Task: estimate the PBEsol on HSE06 bands+SOC result for Mg3HgS4 (P-43m) (-1.5% uniaxial strain parallel to [001]).
Answer: orientation-averaged electron mobility at 300 K 195.1 cm²/Vs, μe along the stress axis at 300 K 193.5 cm²/Vs and electron mobility μe at 300 K averaged over directions normal to the stress axis 195.9 cm²/Vs

Q: What does PBEsol on HSE06 bands+SOC give for AgAlSe2 (P3m1)?
A: The orientation-averaged electron mobility at 300 K is 277.0 cm²/Vs, the 300 K electron mobility parallel to the basal plane is 247.2 cm²/Vs, the c-axis electron mobility at 300 K is 336.6 cm²/Vs, the average in-plane electron mobility at 300 K (strain plane) is 247.2 cm²/Vs, the electron mobility perpendicular to the strained plane at 300 K is 336.6 cm²/Vs and the μh (300 K, directional average) is 16.45 cm²/Vs.